Computed values

Rb$_{3}$GaPb$_{4}$ [#59] | DFT (r2SCAN) | average Rb Bader charge 0.73 e | average Ga Bader charge -0.32 e | average Pb Bader charge -0.47 e
Sc$_{3}$SbO$_{7}$ [#20] | DFT (r2SCAN) | average Sc Bader charge 2.14 e | average Sb Bader charge 3.13 e | average O Bader charge -1.36 e
KTmCl$_{4}$ [#15] | r2SCAN+rVV10 | average K Bader charge 0.88 e | average Tm Bader charge 2.12 e | average Cl Bader charge -0.75 e
C$_{7}$H$_{6}$Cl$_{2}$N$_{2}$S [#2] | r2SCAN+rVV10 | average C Bader charge 0.22 e | average H Bader charge 0.28 e | average N Bader charge -1.32 e | average S Bader charge -0.15 e | average Cl Bader charge -0.23 e
LaAu$_{2}$Si [#63] | DFT (r2SCAN) | average La Bader charge 1.63 e | average Au Bader charge -0.85 e | average Si Bader charge 0.07 e
YRh$_{2}$B$_{2}$ [#139] | DFT (r2SCAN) | average Y Bader charge 1.83 e | average Rh Bader charge -0.61 e | average B Bader charge -0.31 e
C$_{15}$H$_{13}$NO$_{3}$ [#2] | r2SCAN+rVV10 | average C Bader charge 0.24 e | average H Bader charge 0.09 e | average O Bader charge -1.16 e | average N Bader charge -1.29 e
Sr$_{2}$IrPdGa$_{4}$ [#38] | DFT (r2SCAN) | average Sr Bader charge 1.37 e | average Ir Bader charge -1.55 e | average Pd Bader charge -1.13 e | average Ga Bader charge -0.02 e